DFT results

Task: estimate the r2SCAN ΔSCF on r2SCAN+rVV10 geometries result for a C atom (bonded to 3 F and C) of intact adsorbed CF3COOH on adsorbate-free Cu (111) facet (1.14 nm⁻² coverage) (remark: not checked against measurements).
Answer: C 1s core-level shift in the initial-state approximation (referenced to C bonded to 3 F and C in gas-phase CF3COOH, with the pre-adsorption work function added) 0.38 eV

Q: What does r2SCAN ΔSCF on r2SCAN+rVV10 geometries give for a C atom (bonded to 3 H and C) of intact adsorbed EtCOOH on TiN(100) (clean surface) (0.86 nm⁻² coverage) (remark: not checked against measurements; at best metastable, as a reacted form is lower)?
A: The initial-state part of the C 1s shift (relative to C bonded to 3 H and C in gaseous EtCOOH, after adding the adsorbate-free surface's work function) is 0.27 eV.

Q: What does r2SCAN ΔSCF on r2SCAN+rVV10 geometries give for a C atom (in C6H14NSi; bonded to 3 H and C; one of 4 alike) of reacted SiH3(NiPr2) (split into C6H14NSi (on Ru) and 3 × H (on Ru)) on adsorbate-free Ru (0001) facet (0.99 nm⁻² coverage) (remark: not checked against measurements; other products may be lower)?
A: The C 1s core-level shift in the initial-state approximation (referenced to C bonded to 3 H and C in gas-phase SiH3(NiPr2), with the pre-adsorption work function added) is 0.92 eV.

Q: What does r2SCAN ΔSCF on r2SCAN+rVV10 geometries give for a C atom (bonded to 2 O and C) of intact adsorbed acetic acid on InP(110) (clean surface) (0.68 nm⁻² coverage) (remark: not checked against measurements)?
A: The initial-state C 1s binding energy shift with respect to C bound to 2 O and another C in gaseous AcOH is 1.44 eV.

Task: estimate the r2SCAN ΔSCF on r2SCAN+rVV10 geometries result for a C atom (bonded to 3 H and C) of intact adsorbed EtSH on bare Mo(110) (coverage 0.89 per nm²) (remark: not checked against measurements; at best metastable, as a reacted form is lower).
Answer: initial-state part of the C 1s shift (relative to C bonded to 3 H and C in gaseous EtSH, after adding the adsorbate-free surface's work function) 1.09 eV

Q: What does r2SCAN ΔSCF on r2SCAN+rVV10 geometries give for a C atom (bonded to O, and to O and Ga of the surface) of intact adsorbed CO on amorphous InGaZnO4 with 6.9 OH per nm² (coverage 0.86 per nm²) (remark: not checked against measurements; one small patch, and a learned potential made the glass; the surface is metastable, as it has a lower form; at best metastable, as a reacted form is lower; a bond of the surface opens)?
A: The C 1s initial-state shift vs. O-bound C in CO(g) is 0.17 eV.

Task: estimate the r2SCAN ΔSCF on r2SCAN+rVV10 geometries result for a C atom (in CHO2; bonded to H and 2 O) of reacted HCOOH (split into CHO2 (on Al) and H (on O)) on clean (0001)-oriented α-Al2O3 surface (0.73 nm⁻² coverage) (remark: not checked against measurements; other products may be lower).
Answer: initial-state part of the C 1s shift (relative to C bonded to H and 2 O in gaseous HCOOH) -0.67 eV

Q: What does r2SCAN ΔSCF on r2SCAN+rVV10 geometries give for a C atom (bonded to H, 2 C and Hf; one of 5 alike) of intact adsorbed HfCp(NMe2)3 on clean CoSi2(111) surface with Si–Co–Si trilayer termination (0.91 nm⁻² coverage) (remark: not checked against measurements)?
A: The initial-state part of the C 1s shift (relative to C bonded to H, 2 C and Hf in gaseous HfCp(NMe2)3, after adding the adsorbate-free surface's work function) is 2.15 eV.

Task: estimate the r2SCAN ΔSCF result for C on O's site next to N on O's site in beta-Ga2O3 (C2/m) (charge +1, on the O site with 3 Ga at 1.84 to 1.94 Å, atom: C with 1 N at 1.30 Å and 2 Ga at 1.96 to 2.06 Å, part of the defect) (remark: such values missed their lab check).
Answer: initial-state contribution to the C 1s core-level shift relative to interstitial C in charge state +4 -6.52 eV

Q: What does r2SCAN ΔSCF on r2SCAN+rVV10 geometries give for a C atom (bonded to H, O and 2 C) of intact adsorbed AlMe2(OiPr) on bare Si(100), with buckled dimers (p(2×2)) (coverage 0.85 per nm²) (remark: not checked against measurements; at best metastable, as a reacted form is lower)?
A: The initial-state part of the C 1s shift (relative to C bonded to H, O and 2 C in gaseous AlMe2(OiPr)) is 1.62 eV.

Q: What does r2SCAN ΔSCF on r2SCAN+rVV10 geometries give for a C atom (bonded to 3 H and Si; one of 3 alike) of intact adsorbed SiHMe3 on bare NiSi(010), in the setting Pnma, whose b is the shortest axis (coverage 0.89 per nm²) (remark: not checked against measurements; the thin slab distorts; the surface is metastable, as it has a lower form)?
A: The initial-state part of the C 1s shift (relative to C bonded to 3 H and Si in gaseous SiHMe3, after adding the adsorbate-free surface's work function) is 0.87 eV.

Task: estimate the r2SCAN ΔSCF on r2SCAN+rVV10 geometries result for a C atom (bonded to H, 2 C and La; one of 15 alike) of intact adsorbed LaCp3 on hydroxylated α-cristobalite SiO2(101) (single silanols, 4.9 OH/nm²) (0.61 nm⁻² coverage) (remark: not checked against measurements).
Answer: initial-state part of the C 1s shift (relative to C bonded to H, 2 C and La in gaseous LaCp3) 0.04 eV